Calculations on the reaction MoCp2Cl2* → MoCp2Cl* + Cl* on Mo(110) precovered with 11.4 O per nm² (1.75 nm² cell) with r2SCAN+rVV10//rev-vdW-DF2 (remark: the same calculation in rev-vdW-DF2 missed its lab check on clean surfaces' barriers; the layer has a lower arrangement that the search missed; the barrier may be far too high, as the path may not begin at the reactant's lowest pose; the layer rearranges into a higher form than its reference, and a lower one may exist; no saddle was found on the path) yield an energy of the proposed path's top above the adsorbed reactant of 0.55 eV. With rev-vdW-DF2, we obtain for the reaction SiH3N(CH3)2* → N(CH3)2* + SiH3* on Si-terminated NbSi2(10-12) precovered with 3.9 N(CH3)2 per nm² (1.53 nm² cell) (remark: this method missed its lab check on clean surfaces' barriers; an adsorbed state may be short-lived; the layer rearranges into a higher form than its reference, and a lower one may exist; the barrier may be far too high, as the top wasn't joined to the reactant; a lower path, on which other bonds change too, may exist; no saddle, as the path falls straight to the products) an energy of the proposed path's top above the adsorbed reactant of 1.16 eV. With rev-vdW-DF2, we obtain for the reaction Al(CH3CH(CH2)CH3)2(Me-amd)* → Al(CH3CH(CH2)CH3)2* + Me-amd* on Al/Cu-terminated η2-CuAl(001) (axes b < c < a) (Me-amd: N,N'-dimethylacetamidinate) (remark: this method missed its lab check; no saddle, as the path falls straight to the products; the top lies below the separated reactants or products) an energy of the proposed path's top above the adsorbed reactant of -0.02 eV and an energy of the proposed path's top relative to the gas-phase reactant of -2.03 eV. Calculations on the elementary step MoI3* → MoI2* + I* on Si-terminated MoSi2(10-11) (hexagonal phase) with r2SCAN+rVV10//rev-vdW-DF2 (remark: the same calculation in rev-vdW-DF2 missed its lab check; the surface itself rearranges; no saddle, as the path falls straight to the products) yield an energy of the proposed path's top above the adsorbed reactant of 0.13 eV.